| compound | system | functional | remark | Arrhenius activation energy of the reaction from the adsorbed state (250 °C) [eV] | log10 of the rate constant of the reaction from the adsorbed state in s⁻¹ (250 °C) |
|---|---|---|---|---|---|
| amorphous SiO₂ film surface with an areal OH density of 4.1/nm² | reaction O-H* + SiCl4 → O-SiCl3* + HCl, 1.45 nm² cell, gas at 10 Pa | transition-state theory on HSE06-D3(BJ)//r²SCAN+rVV10 | r2SCAN+rVV10 missed its lab check on sticking probabilities; one patch of a glass that a learned potential made; the adsorbed and transition states count from slightly different forms of the surface; the slab has a lower form | 1.20 | -0.4 |